formula; method; remark; result
melt-quenched amorphous Si₀.₇₅La₀.₂₅O₁.₈₇₅; a learned potential; -; "density (d) 3.260 g/cm³; number of atoms per unit volume 65.83 atoms/nm³; mean cation co-ordination number 4.677"
melt-quenched amorphous Ag₀.₂₁Si₀.₂₅Se₀.₅₄; r²SCAN; a learned potential made the glass; total dielectric constant (electronic + ionic) 10.5